Calculated properties

1. Sc3In2AlN6 (Cm), neutral missing N atom (next to 4 In and 2 Sc), 36-atom supercell, referenced to the pure elements: MACE-MPA-0 (machine-learned potential) formation energy 1.48 eV
2. ordered Sn0.1Si0.4Ge0.5 (R3m), neutral missing Ge atom (site 4 of 5), 30-atom supercell, referenced to the pure elements: PBEsol formation energy 2.47 eV
3. TiMoS4 (P-6m2), neutral Mo-on-S antisite (next to 3 Mo), 24-atom supercell, referenced to the pure elements: r2SCAN+rVV10 (remark: doubtful: it includes the strain energy of another functional's geometry) formation energy 4.05 eV
4. YSc2InN4 (C2/m), neutral missing N atom (next to 2 In, 3 Sc and 1 Y), 32-atom supercell, referenced to the pure elements: vdW-DF-cx (remark: doubtful: it includes the strain energy of another functional's geometry) formation energy 2.62 eV
5. BiSbSe2Te, neutral missing Se atom (next to 2 Bi and 1 Sb) in a sheet, 20-atom supercell, referenced to the pure elements: PBEsol formation energy 1.35 eV
6. Hf2S2SeTe (Pm), neutral missing S atom (site 1 of 2), 24-atom supercell, referenced to the pure elements: PET-MAD-S 1.6 (machine-learned potential) (remark: doubtful: it includes the strain energy of another functional's geometry) formation energy 4.07 eV
7. GeSi5 (Cmc21), neutral missing Si atom (site 2 of 5), 36-atom supercell, Ge-rich conditions: PBE (remark: doubtful) formation energy 3.52 eV
8. gallium arsenide, neutral interstitial As, 32-atom supercell, As-rich conditions: r2SCAN (remark: doubtful: it includes the strain energy of another functional's geometry) formation energy 3.84 eV